Calculated properties

crystal  symmetry  system  method  result
ordered In0.25Ga0.5Al0.25As  No. 25  under biaxial strain of -1.6% in the (001) plane  HSE06  lowest ω_opt(Γ) (< 0 if imaginary) 56.49 cm-1
BaGaSi2Zn  No. 119  -  PET-MAD-S 1.6 (machine-learned potential)  shear modulus (VRH average) 30.37 GPa; VRH-averaged elastic modulus E 77.93 GPa; elastic stiffness coefficient c11 81.58 GPa; elastic stiffness coefficient c12 57.02 GPa; elastic stiffness coefficient c13 43.14 GPa; elastic stiffness coefficient c33 88.97 GPa